DFT results

GGA-PBEsol run on rhombohedral YSbO3 (space group #160) finished: average electron effective mass = 0.68 m_e
r²SCAN run on trigonal Pb3Zn3Se5Te (space group #156) finished: average electron effective mass = 0.77 m_e